Calculated properties

formula  space group  system  theory  result
Al4Si9P3  P-4m2  -  PBEsol  magnetic moment 0.0 μB per atom
MgGaAl  I4_1/amd  -  r²SCAN  theoretical density 3.76 g cm⁻³; formation energy with respect to competing phases 78 meV per atom; atomisation energy per atom 2.75 eV atom⁻¹; Fermi-level density of states 0.38 per eV per atom
CsKAg  Cmcm  -  r²SCAN  volume 63 Å3/atom
lead(II) iodide (PbI2)  P6_3/mmc  carriers: electrons  PBEsol, with HSE06's band energies  μ_n from full matrix elements, maximum over axes 16 cm²/Vs; electron mobility μ_e parallel to the basal plane 14 cm²/Vs; c-axis electron mobility (tetragonal, trigonal or hexagonal) 16 cm²/Vs; μ(m*_DOS/m_0)^(3/2) for electrons 18 cm²/Vs; electron momentum relaxation time 7 fs; thermopower magnitude at an electron density of 10¹⁸ cm⁻³ from the same model 490 μV K⁻¹
K2C6Te  P-3m1  -  r2SCAN+rVV10  volume 18 Å3/atom
KNaTe  Pnma  -  r2SCAN+rVV10  E_form -1.2 eV atom⁻¹
AcBiO2Se  Cm  -  r2SCAN, of the electrons alone, at long wavelengths  index of refraction 2.554; optical anisotropy Δn 0.270
PbBrCl3  C2/m  -  HSE06  theoretical band gap 3.2 eV
Li2MgSnS4  I-4  -  r²SCAN  magnetic moment 0.0 μB per atom
TbNiSi3  Cmmm  -  r²SCAN  E_form -0.7 eV atom⁻¹
cadmium orthoborate (Cd3(BO3)2)  C2/m  -  r²SCAN  CBM effective mass 0.42 m_0
BaRh2P2  I4/mmm  -  r2SCAN+rVV10  E_form -1.1 eV atom⁻¹